Task: estimate the ωB97X-D3(BJ) result for the transition state of the gas-phase reaction CoCp(CO)2 + SiH(OSiH3)3 → CoH(CO)2 + Si(OSiH3)3(cyclo[CHCHCHCHCH]) (singlet path; second reactant: a molecular model of a hydride; surface modeled: silica) (remark: spin-contaminated).
Answer: magnitude of the imaginary wavenumber 260 cm⁻¹, Co–Si distance for the extra bond between the two reactants 2.83 Å, Co-Si MBO (additional reactant–reactant bond) 0.23, Hirshfeld charge of the first reactant fragment 0.34 e and absolute net spin population of the first-reactant fragment 0.00

Q: What does ωB97X-D3(BJ) give for the transition state of the gas-phase ligand exchange InCl3 + BBr3 → InBrCl2 + BBr2Cl (singlet path, step 1 of 2)?
A: The magnitude of the imaginary wavenumber is 156 cm⁻¹ and the Hirshfeld charge of the first reactant fragment is -0.12 e.

Q: What does ωB97X-D3(BJ) give for the transition state for the gas-phase ligand-exchange reaction NbBr5 + SiH2I2 → NbBr4I + SiH2BrI (reaction path with 2S+1 = 1)?
A: The magnitude of the imaginary wavenumber is 97 cm⁻¹ and the Hirshfeld charge of the first reactant fragment is 0.03 e.

Q: What does ωB97X-D3(BJ) give for the transition state for the gas-phase protolysis reaction Ta(CH3)3Cl2 + CH3OH → Ta(CH3O)(CH3)2Cl2 + CH4 (reaction path with 2S+1 = 1)?
A: The magnitude of the imaginary wavenumber is 1226 cm⁻¹, the Ta–H distance for the extra bond between the two reactants is 2.09 Å, the Ta-H MBO (additional reactant–reactant bond) is 0.14 and the Hirshfeld charge of the first reactant fragment is -0.08 e.

Task: estimate the ωB97X-D3(BJ) result for the transition state for the gas-phase protolysis reaction TiI4 + CH3CH2OH → Ti(CH3CH2O)I3 + HI (reaction path with 2S+1 = 1).
Answer: magnitude of the imaginary wavenumber 943 cm⁻¹ and Hirshfeld charge of the first reactant fragment -0.08 e

Q: What does ωB97X-D3(BJ) give for the transition state for the gas-phase protolysis reaction Ga(C2H5)2(NH2) + NH3 → Ga(C2H5)(NH2)2 + C2H6 (reaction path with 2S+1 = 1)?
A: The magnitude of the imaginary wavenumber is 1588 cm⁻¹, the Ga–H distance for the extra bond between the two reactants is 1.87 Å, the Ga-H MBO (additional reactant–reactant bond) is 0.15 and the Hirshfeld charge of the first reactant fragment is -0.01 e.

Q: What does B3LYP-D4/C-PCM give for the first transition state in the aqueous cleavage of the Sn-O bond of Sn(CH3)(OH)2-OSn(OH)2CH3 (a cluster model of a tin-oxo resist) by HF2⁻ with NH4⁺ (3 further explicit waters, etchant at 1 mol/L, its parts already together, a path on which the metal first binds the new group; at this point: Sn-F forms)?
A: The magnitude of the imaginary wavenumber is 40 cm⁻¹.

Q: What does ωB97X-D3(BJ) give for the gas-phase transition state of Co(CH2CHCH2)(CO)2 + N2O -> CoO(CH2CHCH2)(CO)2 + N2 (O transfer) (triplet PES)?
A: The magnitude of the imaginary wavenumber is 681 cm⁻¹, the Hirshfeld charge of the first reactant fragment is 0.42 e and the net spin population on the first reactant fragment is 0.99.